First-principles data

Q: What does SevenNet-l3i5 (machine-learned potential) give for Zn$_2$Sc$_3$Si$_4$ (space group C2/m, #12) (remark: without LO-TO splitting)?
A: The top optical phonon is 354 cm⁻¹.